Calculated properties

| Crystal | Space group | Case | Theory | Average nearest-neighbor distance ⟨dNN⟩ [angstrom] | Smallest first-neighbour distance of carbon [angstrom] | Maximum first-shell bond length around carbon [angstrom] |
|---|---|---|---|---|---|---|
| C | R-3m, #166 | shear strain of +2.4% between the [1-100] and [11-20] directions | r2SCAN+rVV10 | 1.407 | 1.407 | 1.428 |